Computed values

substitutional N at the O site in a-InGaZnO with In:Ga:Zn = 10:1:1 by DD-PBE0 (remark: a learned potential made the glass; not checked against measurements, and a related check on crystals missed; a single hole may be bound too weakly) → standard deviation over sites of the effective correlation energy U 0.56 eV
rhombohedral zinc indium gallium oxide ZnInGaO4 (space group R3m), Ce atom occupying an In lattice site, optimal growth conditions for doping, Ce at -5.03 eV and In at -0.02 eV on a chemical-potential scale where the pure elements are 0 by r2SCAN with HSE06 band edges (remark: not checked against measurements) → defect formation energy of the +1 charge state for E_F at the valence band edge -1.76 eV, formation energy with the Fermi level at midgap -0.25 eV
monoclinic HfO2, complex formed by a N atom occupying an O lattice site and an Al atom occupying a Hf lattice site, charge +2, on the O site with 3 Hf at 2.04 to 2.14 Å, atom: Hf with 6 O at 2.03 to 2.22 Å and 1 N at 2.43 Å, 2.2 Å from the defect by PBEsol ΔSCF on r2SCAN geometries (remark: such values missed their lab check, which had only other elements; the frozen core may make Hf's shifts 10 to 20% too large) → Hf 4f XPS chemical shift relative to the defect-free host 0.41 eV
(101)-oriented α-cristobalite SiO2 with 4.9 single surface silanol groups per square nanometer, etch step (*O)3SiBr + H2O(g) → (*O)2SiBr(OH) + *OH (H2O breaking the Si-O back bond), cell area 1.63 nm² by RPBE//r2SCAN+rVV10 (remark: not checked against measurements) → initial-state adsorption energy E_ad (negative for binding) -0.30 eV, E(product) − E(separated reactants) 1.75 eV, product energy relative to the separated reactants at the best site found 0.28 eV